Simulation summary

Compound; System; Theory; Remark; Mole fraction at the temperature giving a vapor pressure of 1 Torr
gaseous CuC9H19N2O in the saturated vapor over solid Cu2(C9H19N2O)2 (C9H19N2O has SMILES CCOC(=NC(C)C)[N-]C(C)C); molecular solid crystallizing in P21/c, primitive cell containing 2 formula units; rev-vdW-DF2; "this method missed its lab check on differences between like compounds; melting and decomposition are ignored; this method overstates metal-organics' vapor pressures, on average over tenfold; a very soft mode may overstate the entropy and pressure; this functional's sublimation energies depend on the pseudopotentials"; 2.7e-22